Compound & Case & Functional & Remark & e²qQ/h of ⁴⁷Ti [MHz] & ηQ \\
\hline
rutile (TiO2) & vacancy on the O sublattice next to Mg on the Ti site, charge -1, spin 1/2, about C1 symmetry, nucleus: Ti with 6 O at 1.88 to 2.02 Å, 2.93 Å from the atom with the most spin & HSE06 hybrid DFT & not checked against measurements & 14.3 & 0.37 \\